{"compound": "NiIn5", "space_group": "Pmma", "method": "DFT (r2SCAN)", "enthalpy of formation [eV per atom]": -0.1}
{"compound": "KSnSb", "space_group": "P63mc", "method": "DFT (r2SCAN)", "enthalpy of formation [eV per atom]": -0.4}